Within r2SCAN + SOC, CsRbNa2S2 (P4mm) is found to have a hole-band spin splitting of 0.00 meV and a conduction-band spin splitting Δc of 0.00 meV.
Within r2SCAN + SOC, ThCu2Rb2Te4 (C2/m) is found to have a hole-band spin splitting of 0.00 meV, a VB spin-splitting coefficient α of 0.00 eV Å, a conduction-band spin splitting Δc of 0.00 meV and a k-linear conduction-band spin-splitting coefficient of 0.00 eV Å.
Within r2SCAN + SOC, B2S3 (boron sulfide) (P21/c) is found to have a hole-band spin splitting of 0.00 meV, a VB spin-splitting coefficient α of 0.00 eV Å, a conduction-band spin splitting Δc of 0.00 meV and a k-linear conduction-band spin-splitting coefficient of 0.00 eV Å.
Within r2SCAN + SOC, SrMg2Ga2N4 (Cm) is found to have a hole-band spin splitting of 0.00 meV and a conduction-band spin splitting Δc of 0.00 meV.
Within r2SCAN + SOC, Y2O2Se (yttrium oxyselenide) (P-3m1) is found to have a hole-band spin splitting of 0.00 meV, a VB spin-splitting coefficient α of 0.00 eV Å, a conduction-band spin splitting Δc of 0.00 meV and a k-linear conduction-band spin-splitting coefficient of 0.00 eV Å.
Ag4(SO4)Te (P213) was studied in r2SCAN + SOC, where its hole-band spin splitting equals 60 meV and its conduction-band spin splitting Δc equals 0.00 meV.
Cs2TlIBr2 (I4/mmm) was studied in r2SCAN + SOC, where its hole-band spin splitting equals 0.00 meV, its VB spin-splitting coefficient α equals 0.00 eV Å, its conduction-band spin splitting Δc equals 0.00 meV and its k-linear conduction-band spin-splitting coefficient equals 0.00 eV Å.
ZrPb3Na2S6 (C2/m) was studied in r2SCAN + SOC, where its hole-band spin splitting equals 0.00 meV, its VB spin-splitting coefficient α equals 0.00 eV Å, its conduction-band spin splitting Δc equals 0.00 meV and its k-linear conduction-band spin-splitting coefficient equals 0.00 eV Å.
Within r2SCAN + SOC, C6H6N2O (P21/c) is found to have a hole-band spin splitting of 0.00 meV, a VB spin-splitting coefficient α of 0.00 eV Å, a conduction-band spin splitting Δc of 0.00 meV and a k-linear conduction-band spin-splitting coefficient of 0.00 eV Å.
Within r2SCAN + SOC, Ba2HI2F (P-4m2) is found to have a hole-band spin splitting of 50 meV, a VB spin-splitting coefficient α of 0.31 eV Å, a conduction-band spin splitting Δc of 0.00 meV and a k-linear conduction-band spin-splitting coefficient of 0.06 eV Å.
Within r2SCAN + SOC, MgAs2Se4 (C2/m) is found to have a hole-band spin splitting of 0.00 meV, a VB spin-splitting coefficient α of 0.00 eV Å, a conduction-band spin splitting Δc of 0.00 meV and a k-linear conduction-band spin-splitting coefficient of 0.00 eV Å.
Cd3(PO4)2 (cadmium phosphate) (P21/c) was studied in r2SCAN + SOC, where its hole-band spin splitting equals 0.00 meV, its VB spin-splitting coefficient α equals 0.00 eV Å, its conduction-band spin splitting Δc equals 0.00 meV and its k-linear conduction-band spin-splitting coefficient equals 0.00 eV Å.